Hf₂ZrIrAu₂Al₃ (Amm2), neutral Hf-on-Al antisite defect (site 2 of 2), 36-site supercell
functional: r2SCAN
avg. 1NN radial relaxation around the defect (+ outward, − inward): 0.057 Å
maximum host-atom displacement: 0.097 Å

Ru₂Co₃NiAl₆ (Pmmm), neutral Al vacancy (next to 6 Al, 4 Co, 2 Ni and 2 Ru), 24-site supercell
functional: r2SCAN
avg. 1NN radial relaxation around the defect (+ outward, − inward): -0.024 Å
maximum host-atom displacement: 0.091 Å

Ca2Pt4AgGa3 (P-4m2), neutral Ga vacancy (8-fold site), 30-atom cell
functional: r2SCAN
avg. 1NN radial relaxation around the defect (+ outward, − inward): 0.057 Å
maximum host-atom displacement: 0.229 Å

Pb7Se3Te4 (Cm), neutral Te-on-Pb antisite (site 7 of 7), 42-atom cell
functional: r2SCAN
avg. 1NN radial relaxation around the defect (+ outward, − inward): -0.006 Å
maximum host-atom displacement: 0.229 Å

Rb₂OsO₂F₄ (C2/m), neutral Os vacancy, 36-site supercell
functional: r2SCAN
avg. 1NN radial relaxation around the defect (+ outward, − inward): -1.508 Å
maximum host-atom displacement: 1.608 Å

PdNi₂Ag₃In₉ (P3m1), neutral Ni vacancy (next to 3 Ag and 8 In), 45-site supercell
functional: r2SCAN
avg. 1NN radial relaxation around the defect (+ outward, − inward): -0.021 Å
maximum host-atom displacement: 0.209 Å

ordered In₀.₂₅Ga₀.₃₇₅Al₀.₃₇₅N (Cm), neutral N vacancy (site 4 of 8), 32-site supercell
functional: r2SCAN
avg. 1NN radial relaxation around the defect (+ outward, − inward): 0.057 Å
maximum host-atom displacement: 0.128 Å

Mg₄PtCu (I422), neutral Pt-on-Cu antisite defect, 48-site supercell
functional: r2SCAN
avg. 1NN radial relaxation around the defect (+ outward, − inward): 0.003 Å
maximum host-atom displacement: 0.113 Å

Ca₂CoWO₆ (P2₁/c), neutral O vacancy (site 1 of 3), 40-site supercell
functional: r2SCAN
avg. 1NN radial relaxation around the defect (+ outward, − inward): 0.021 Å
maximum host-atom displacement: 0.160 Å

SrMgGaGe₂ (I-4m2), neutral Mg vacancy, 25-site supercell
functional: r2SCAN
avg. 1NN radial relaxation around the defect (+ outward, − inward): -0.163 Å
maximum host-atom displacement: 0.337 Å

Ca3Cu2Ni2As4 (P-3m1), neutral Cu-on-As antisite (4-fold site), 33-atom cell
functional: r2SCAN
avg. 1NN radial relaxation around the defect (+ outward, − inward): 0.178 Å
maximum host-atom displacement: 0.251 Å

Mo₂Cr₃Fe (R-3m), neutral Cr-on-Fe antisite defect, 24-site supercell
functional: PBEsol
avg. 1NN radial relaxation around the defect (+ outward, − inward): 0.006 Å
maximum host-atom displacement: 0.015 Å